Computed values

Calculations on NbWMo2S8 (P-6m2, hexagonal) with LDA (VWN) (remark: doubtful: it includes the strain energy of another functional's geometry) yield a formation energy referenced to the P-6m2 phases of WMoS4 and NbMoS4 of 3.735 meV atom⁻¹.